DFT results

DFT-PBEsol run on α-cristobalite SiO2(101) with 4.9 single silanols per nm², band of the bend of OH bonded to Hf and Si (mixed with the Si-O stretch of OH bonded to Si; bend of OH bonded to Si; 2 modes per cell) at the reacting site before the step Hf-O-H* + Hf(NMe2)4 → Hf-O-Hf(NMe2)3* + HNMe2 (earlier: HfCl4 binds at O-H and loses Cl as HCl, then H2O replaces the grafted group's Cl with OH, releasing HCl (three times)), 1.6 nm² cell (remark: not checked against measurements) finished: IR band intensity per simulation cell (electric field along the surface normal) = 210 km/mol